harmonic transition-state theory on optB88-vdW//rev-vdW-DF2 run on Nb(CH3O)(ads) + H(ads) → Nb(ads) + CH3OH(ads) on Si-terminated NbSi2(10-12) (remark: the same calculation in rev-vdW-DF2 missed its lab check on barriers; a much lower path may exist) finished: base-10 logarithm of the per-site forward rate constant in s⁻¹ at 200 °C and unit coverages = -13.4, base-10 logarithm of the per-site forward rate constant in s⁻¹ at 300 °C and unit coverages = -8.9, base-10 logarithm of the per-site forward rate constant in s⁻¹ at 400 °C and unit coverages = -5.8
transition-state theory with Eckart tunneling on CCSD(T)//ωB97X-D3(BJ) run on bimolecular oxidative-addition reaction between Mo(CO)5(g) and HCl(g) producing MoHCl(CO)5(g) (remark: the same calculation in ωB97M-V missed its lab check on rates; part of the path wasn't followed, so the barrier may be higher; overstated, as the saddle lies below the reactants; may be far slower at low pressure; its basis overbinds saddles with such heavy atoms, so the barrier is probably too low) finished: log10 of the high-pressure-limit rate constant (cm³ molecule⁻¹ s⁻¹) at 100 °C = -11.3, log10 of the high-pressure-limit rate constant (cm³ molecule⁻¹ s⁻¹) at 200 °C = -11.5, log10 of the high-pressure-limit rate constant (cm³ molecule⁻¹ s⁻¹) at 300 °C = -11.7, log10 of the high-pressure-limit rate constant (cm³ molecule⁻¹ s⁻¹) at 400 °C = -11.8